Calculated properties

1. Hg3Zn5S5Se3 [P3m1], (0001)-plane biaxial strain: -2.4%: DFT (r2SCAN) (remark: doubtful: the gap is so narrow that the bands may be crossed or inverted) calculated smallest valence-to-conduction band gap at the same k-point 0.016 eV
2. Mg2Be3S2Se3 [R3m]: hybrid DFT (HSE06) calculated smallest valence-to-conduction band gap at the same k-point 3.670 eV
3. Ag2ZnSiS3Se [Cm], fixed Ag2CdSiS3Se cell: hybrid DFT (HSE06) calculated smallest valence-to-conduction band gap at the same k-point 1.804 eV
4. zinc tin diphosphide (ZnSnP2) [P-4m2], (001)-plane biaxial strain: -1%: vdW-DF3-opt1 calculated smallest valence-to-conduction band gap at the same k-point 0.522 eV; vs expt.: unstrained ZnSnP2 (I-42d): band gap = 1.62 eV